First-principles data

Q: What does PBEsol give for TiV₃CN₃ (No. 221)?
A: The VRH Poisson's ratio is 0.253, the longitudinal acoustic velocity (polycrystalline average) is 9.861 km s⁻¹, the speed of sound (shear waves, polycrystal) is 5.674 km s⁻¹ and the Debye characteristic temperature from elastic data is 911.4 K.

Q: What does PBEsol give for Pt₂NiZn (No. 65)?
A: The VRH Poisson's ratio is 0.333, the longitudinal acoustic velocity (polycrystalline average) is 4.662 km s⁻¹, the speed of sound (shear waves, polycrystal) is 2.335 km s⁻¹ and the Debye characteristic temperature from elastic data is 329.0 K.

Task: estimate the PBEsol result for PdAg7 (Fm-3m).
Answer: VRH Poisson's ratio 0.354, longitudinal acoustic velocity (polycrystalline average) 4.108 km s⁻¹, speed of sound (shear waves, polycrystal) 1.952 km s⁻¹ and Debye characteristic temperature from elastic data 257.8 K

Q: What does PBEsol give for Rb₂CaZnF₆ (No. 225)?
A: The VRH Poisson's ratio is 0.297, the longitudinal acoustic velocity (polycrystalline average) is 5.008 km s⁻¹, the speed of sound (shear waves, polycrystal) is 2.692 km s⁻¹ and the Debye characteristic temperature from elastic data is 358.9 K.

Q: What does PBEsol give for IrCu₃ (No. 47)?
A: The VRH Poisson's ratio is 0.362, the longitudinal acoustic velocity (polycrystalline average) is 4.743 km s⁻¹, the speed of sound (shear waves, polycrystal) is 2.206 km s⁻¹ and the Debye characteristic temperature from elastic data is 321.4 K.

Q: What does PBEsol give for La₂AlSi (No. 38)?
A: The VRH Poisson's ratio is 0.327, the longitudinal acoustic velocity (polycrystalline average) is 4.068 km s⁻¹, the speed of sound (shear waves, polycrystal) is 2.062 km s⁻¹ and the Debye characteristic temperature from elastic data is 231.3 K.

Q: What does HSE06 give for NbV₄W (No. 216)?
A: The VRH Poisson's ratio is 0.332, the longitudinal acoustic velocity (polycrystalline average) is 6.262 km s⁻¹, the speed of sound (shear waves, polycrystal) is 3.138 km s⁻¹ and the Debye characteristic temperature from elastic data is 431.3 K.

Q: What does HISS give for Tl₄AsBi₃ (No. 215)?
A: The VRH Poisson's ratio is 0.330, the longitudinal acoustic velocity (polycrystalline average) is 2.590 km s⁻¹, the speed of sound (shear waves, polycrystal) is 1.305 km s⁻¹ and the Debye characteristic temperature from elastic data is 130.6 K.